At the HSE06 on r²SCAN geometries level, an O atom (bonded to 2 In and 2 Ga; to 1 In and 2 Ga without the defect; 3.24 Å from the defect) at an O vacancy (charge 0; the missing O was bonded to 2 In and 1 Ga; nearest metals Ga at 1.6 Å, In at 1.7 Å, In at 2.7 Å, In at 2.9 Å and Ga at 3.4 Å) in amorphous indium-gallium oxide (1:2 In:Ga) (remark: such values missed their lab check; a learned potential made the glass; the sign means little, as η is near 1) shows a quadrupole coupling C_Q of ¹⁷O of -3.12 MHz.

At the rev-vdW-DF2 on r²SCAN+rVV10 geometries level, single Pd atom on S-deficient freestanding monolayer GaS, one S atom removed from the top surface (remark: not checked against measurements) shows a barrier to pass through the sheet from its deepest site of 2.91 eV.

According to HSE06 on r²SCAN geometries, an O atom (neighbours Zn at 1.98 Å (which has 4 O), In at 2.08 Å (4 O), Ga at 2.20 Å (4 O), In at 2.39 Å (6 O); 1.7 Å from the defect) at an O vacancy with one H 4.0 Å away (charge 0; as H on metal; the missing O was bonded to 2 In and 2 Ga; the metals nearest to the vacant site are In at 1.7 Å, Zn at 1.8 Å, Ga at 2.2 Å, Ga at 3.2 Å and Ga at 3.6 Å) in amorphous In-Ga-Zn-O (In:Ga:Zn = 2:3:1) (remark: not checked against measurements; a learned potential made the glass; it may ionize in a larger cell; this form is never the stable one in HSE06) has an isotropic ¹⁷O hyperfine coupling of -52.0 MHz, a principal ¹⁷O hyperfine value (smallest in size) of -33.5 MHz, a principal ¹⁷O hyperfine value (middle in size) of -33.7 MHz and a principal ¹⁷O hyperfine value (largest in size) of -88.8 MHz.

According to rev-vdW-DF2, a parallel bilayer of CdCl2 on SnSe2 in AbC BcA stacking (sites lettered from the bottom, anions in capitals, strained to a common lattice) (remark: not checked against measurements) has an electrostatic potential step (vacuum above minus below) of 57.0 mV, an interlayer shear mode of rigid layers of 14.0 cm-1 and an interlayer breathing mode of rigid layers of 28.3 cm-1.

According to r²SCAN on r²SCAN+rVV10 geometries, an N atom (bonded to H, C and Si, and to Ta of the surface; one of 2 alike) of intact adsorbed SiH2(NHtBu)2 on structurally distorted (100)-oriented cubic TaN with a bare surface (θ = 0.65 nm⁻²) (remark: the thin slab distorts; the surface is metastable, as it has a lower form; the hole is probably overscreened in this small cell) has a Bader charge of N (with the core hole, counting its charge) of -1.37 e and an adsorbate's gain of Bader electrons with the core hole (which overstates the charge transfer) of 0.50.

According to r²SCAN, Nb dopant on the Si sublattice at the C core of the 90° Shockley partial on the basal plane in SiC (silicon carbide) [P6₃mc] (4H polytype, Burgers vector 1/3⟨1-100⟩, line along ⟨11-20⟩, glide plane (0001), core structure: glide set, with the single-period reconstruction, one defect per 12.3 Å of line) has a distance from Nb to its nearest atom (in the bulk, charge +1) of 2.02 Å and a Löwdin charge of Nb (in the bulk, charge +1) of 1.23 e.

At the r²SCAN+rVV10 level, the ligand transfer F* + SiBr4 → Br* + SiFBr3, which hands Br to a top Li atom (originally bonded to 5 F) on LiF(100) (1.18 nm² cell) (remark: the saddle may be that of another motion) shows a zero-point correction to the activation barrier (from the adsorbed state) of 0.02 eV and a zero-point correction to the transition-state energy (relative to the separated reactants) of 0.03 eV.

According to ωB97X-D3(BJ), the reactant complex of the gas-phase protolysis RhClF2 + HF → RhF3 + HCl (triplet) has an entropy at 298 K and 1 bar relative to the separated reactants of -121.0 J/(mol K), a total Hirshfeld charge on the first reactant's atoms of -0.12 e and a net spin population on the first reactant's atoms of 2.00.